Computed values

Mo5P6 [P-62m]; r2SCAN; net magnetic moment μ: 0.00 μB per atom
Ge₂Tc₄Zr [C2/m, #12]; r2SCAN; E_f: -0.23 eV/atom
Ag₅₃Au₆IrZn₂₀ [R3m, #160]; r2SCAN; shear modulus: 27 GPa; elastic modulus: 75 GPa
Mn₆Pt₂₁Th [R-3, #148]; r2SCAN; average volume per atom: 15.6 Å³ per atom
Ga₄Sb₂SeSn [I-42m, #121]; r2SCAN+rVV10; net magnetic moment μ: 0.00 μB per atom
BaLuYSn2Se [Pmmn]; LDA; E_f: -1.17 eV/atom
Hf₂₉N₁₈O₃₂Ti [Cm, #8]; r2SCAN (remark: the magnetic order is undecided); maximum local magnetic moment: 1.17 μB; spontaneous magnetization: 0.02 T; FM stabilisation energy against the most favourable competing order: 0.0 meV per magnetic atom
magnesium dimolybdate [P2₁/c, #14], (001) surface plane; r2SCAN; ionization potential (IP): 7.64 eV
OsPd₂Te₆ [P-31m, #162]; r2SCAN+rVV10; E_f: -0.21 eV/atom
Bi₂O₄₈Sn₁₇Ti₅ [C2/m, #12]; r2SCANh; calculated band gap with SOC: 1.69 eV; ρ: 6.70 g/cm^3; formation energy ΔE_cp relative to the most competing phases: 46 meV per atom
Al₁₂Ti [P6₃/m, #176], (0001) surface plane; RPBE; ΔE_NH* (RPBE): -0.63 eV; ΔE_NH₂* (RPBE): -0.42 eV; NH adsorption energy minus NH₂ adsorption energy using the RPBE functional: -0.21 eV
Cl₆Cu₂Re [P-1, #2]; r2SCAN+rVV10; E_f: -0.80 eV/atom